{"compound": "YMg(110) (Pm3̄m) grown on Y₂O₃(110) (Ia3̄)", "method": "r2SCAN+rVV10", "remark": "this method failed a lab check: work of separation", "interfacial work of separation [J/m2]": 1.92}
{"compound": "Fm-3m Na2Se(111) on P-3m1 SrMg2Bi2(0001)", "method": "r2SCAN+rVV10", "interfacial work of separation [J/m2]": 0.898, "shortest nearest-neighbor distance across the interface [Å]": 2.68, "dipole-induced potential shift at the interface [eV]": -1.58}
{"compound": "Mo₃Ge(100) (Pm3̄n) grown on W(100) (Pm3̄n)", "method": "r2SCAN+rVV10", "interfacial work of separation [J/m2]": 7.01, "shortest nearest-neighbor distance across the interface [Å]": 2.49, "ΔΦ (Mo₃Ge relative to W) [eV]": -1.04}
{"compound": "MgBe₂N₂(0001) (P3̄m1) grown on MoTe₂(0001) (P6₃/mmc)", "method": "r2SCAN+rVV10", "interfacial work of separation [J/m2]": 0.377, "shortest nearest-neighbor distance across the interface [Å]": 3.15, "dipole-induced potential shift at the interface [eV]": -0.0290}
{"compound": "R-3m CdCN2(01-12) on C2/c BiVO4(010)", "method": "r2SCAN+rVV10", "interfacial work of separation [J/m2]": 0.784, "shortest nearest-neighbor distance across the interface [Å]": 2.42, "dipole-induced potential shift at the interface [eV]": -0.595}
{"compound": "CdTe(100) (F4̄3m) grown on Ba₂ZnN₂(001) (I4/mmm)", "method": "r2SCAN+rVV10", "interfacial work of separation [J/m2]": 0.852, "shortest nearest-neighbor distance across the interface [Å]": 2.13, "dipole-induced potential shift at the interface [eV]": 2.62}
{"compound": "Pd(111) (Fm3̄m) grown on LiRhO₂(0001) (R3̄m)", "method": "r2SCAN+rVV10", "remark": "this method failed a lab check: work of separation", "interfacial work of separation [J/m2]": 0.934}
{"compound": "Ar(111) (Fm3̄m) grown on Zr₃GeO₈(101) (I4̄2m), fit 3", "method": "r2SCAN+rVV10", "interfacial work of separation [J/m2]": 0.233, "shortest nearest-neighbor distance across the interface [Å]": 3.07, "dipole-induced potential shift at the interface [eV]": -0.452}
{"compound": "CsF(100) (Fm3̄m) grown on MoTe₂(0001) (P6₃/mmc)", "method": "r2SCAN+rVV10", "interfacial work of separation [J/m2]": 0.230, "shortest nearest-neighbor distance across the interface [Å]": 3.94, "dipole-induced potential shift at the interface [eV]": -0.237}
{"compound": "MgO₂H₂(0001) (P3̄m1) grown on Ge(111) (Fd3̄m)", "method": "r2SCAN+rVV10", "interfacial work of separation [J/m2]": 0.220, "shortest nearest-neighbor distance across the interface [Å]": 2.47, "dipole-induced potential shift at the interface [eV]": -0.556}
{"compound": "C(0001) (P6₃/mmc) grown on Sr₄P₂O(101) (I4/mmm)", "method": "r2SCAN+rVV10", "remark": "this method failed a lab check: work of separation", "interfacial work of separation [J/m2]": 0.468}
{"compound": "Ba₄As₂O(001) (I4/mmm) grown on 4H SiC(112̄0)", "method": "r2SCAN+rVV10", "interfacial work of separation [J/m2]": 1.44, "shortest nearest-neighbor distance across the interface [Å]": 2.50, "dipole-induced potential shift at the interface [eV]": -2.31}
{"compound": "AlInAs₂(100) (P4̄m2) [zincblende (110)] grown on Na₂HgO₂(110) (I4/mmm)", "method": "r2SCAN+rVV10", "interfacial work of separation [J/m2]": 1.17, "shortest nearest-neighbor distance across the interface [Å]": 1.74, "dipole-induced potential shift at the interface [eV]": 2.66}
{"compound": "MgTi₂O₅(110) (Cmcm) grown on SrSe(100) (Fm3̄m)", "method": "r2SCAN+rVV10", "interfacial work of separation [J/m2]": 0.622, "shortest nearest-neighbor distance across the interface [Å]": 2.56, "dipole-induced potential shift at the interface [eV]": 0.237}
{"compound": "HfSe₂(0001) (P3̄m1) grown on ZrO₂(111) (Fm3̄m), fit 2", "method": "r2SCAN+rVV10", "interfacial work of separation [J/m2]": 0.322, "shortest nearest-neighbor distance across the interface [Å]": 2.99, "dipole-induced potential shift at the interface [eV]": 0.0622}
{"compound": "P-3m1 Ta2C(01-11) on Fd-3m LaPt2(110)", "method": "r2SCAN+rVV10", "interfacial work of separation [J/m2]": 3.25, "shortest nearest-neighbor distance across the interface [Å]": 2.12, "ΔΦ (Ta₂C relative to LaPt₂) [eV]": 1.23}
{"compound": "MoS₂(0001) (P6₃/mmc) grown on ZnPdF₆(011̄2) (R3̄)", "method": "r2SCAN+rVV10", "interfacial work of separation [J/m2]": 0.293, "shortest nearest-neighbor distance across the interface [Å]": 2.77, "dipole-induced potential shift at the interface [eV]": -2.01}
{"compound": "ZrS(001) (P4/nmm) grown on Ni₂B(211) (I4/mcm)", "method": "r2SCAN+rVV10", "interfacial work of separation [J/m2]": 1.98, "shortest nearest-neighbor distance across the interface [Å]": 2.18, "ΔΦ (ZrS relative to Ni₂B) [eV]": -1.94}
{"compound": "AlInN₂(110) (Pmc2₁) [wurtzite (10-10)] grown on BiVO₄(111̄) (C2/c), fit 3", "method": "r2SCAN+rVV10", "interfacial work of separation [J/m2]": 1.77, "shortest nearest-neighbor distance across the interface [Å]": 1.80, "dipole-induced potential shift at the interface [eV]": 0.114}
{"compound": "NbC(100) (Fm3̄m) grown on Nb₄O₅(100) (P4₂/nmc)", "method": "r2SCAN+rVV10", "interfacial work of separation [J/m2]": 3.44, "shortest nearest-neighbor distance across the interface [Å]": 2.09, "ΔΦ (NbC relative to Nb₄O₅) [eV]": -0.435}
{"compound": "BAs(111)A (F4̄3m) grown on BeS(111)B (F4̄3m), fit 2", "method": "r2SCAN+rVV10", "interfacial work of separation [J/m2]": 2.70, "shortest nearest-neighbor distance across the interface [Å]": 1.99, "dipole-induced potential shift at the interface [eV]": 0.768}
{"compound": "BaMg₂As₂(0001) (P3̄m1) grown on SiC(110) (F4̄3m)", "method": "r2SCAN+rVV10", "interfacial work of separation [J/m2]": 1.34, "shortest nearest-neighbor distance across the interface [Å]": 2.08, "dipole-induced potential shift at the interface [eV]": -2.54}
{"compound": "Cu₃VS₄(110) (P4̄3m) grown on CuGaS₂(110) (I4̄2d)", "method": "r2SCAN+rVV10", "interfacial work of separation [J/m2]": 0.843, "shortest nearest-neighbor distance across the interface [Å]": 2.18, "dipole-induced potential shift at the interface [eV]": -0.420}
{"compound": "I4/mmm HfH2(101) on I-42d AgInTe2(001)", "method": "r2SCAN+rVV10", "remark": "this method failed a lab check: work of separation", "interfacial work of separation [J/m2]": 1.46}
{"compound": "FeRh(110) (Pm3̄m) grown on Cu(110) (Fm3̄m), fit 2", "method": "r2SCAN+rVV10", "interfacial work of separation [J/m2]": 3.59, "shortest nearest-neighbor distance across the interface [Å]": 2.40, "ΔΦ (FeRh relative to Cu) [eV]": 0.173}
{"compound": "Au(111) (Fm3̄m) grown on K₂PtCl₄(001) (P4/mmm)", "method": "r2SCAN+rVV10", "remark": "this method failed a lab check: work of separation", "interfacial work of separation [J/m2]": 0.237}
{"compound": "Pnma SrZnO2(001) on P-3m1 La2O3(0001)", "method": "r2SCAN+rVV10", "interfacial work of separation [J/m2]": 1.60, "shortest nearest-neighbor distance across the interface [Å]": 2.34, "dipole-induced potential shift at the interface [eV]": 0.0184}
{"compound": "RbLaO₂(0001) (R3̄m) grown on BaAgSb(101̄2) (P6₃/mmc)", "method": "r2SCAN+rVV10", "interfacial work of separation [J/m2]": 0.199, "shortest nearest-neighbor distance across the interface [Å]": 3.71, "dipole-induced potential shift at the interface [eV]": -1.45}
{"compound": "Mg(0001) (P6₃/mmc) grown on Si₃N₄(112̄0) (P6₃/m), fit 3", "method": "r2SCAN+rVV10", "remark": "this method failed a lab check: work of separation", "interfacial work of separation [J/m2]": 2.58}
{"compound": "MgAu(110) (Pm3̄m) grown on YZn(100) (Pm3̄m)", "method": "r2SCAN+rVV10", "interfacial work of separation [J/m2]": 2.24, "shortest nearest-neighbor distance across the interface [Å]": 2.89, "ΔΦ (MgAu relative to YZn) [eV]": 1.02}
{"compound": "Ti(0001) (P6₃/mmc) grown on SrCaGe(101) (Pnma), fit 2", "method": "r2SCAN+rVV10", "remark": "this method failed a lab check: work of separation", "interfacial work of separation [J/m2]": 2.13}
{"compound": "Fm-3m ZrO2(110) on Ibam SiSe2(010)", "method": "r2SCAN+rVV10", "interfacial work of separation [J/m2]": 0.339, "shortest nearest-neighbor distance across the interface [Å]": 2.76, "dipole-induced potential shift at the interface [eV]": 0.390}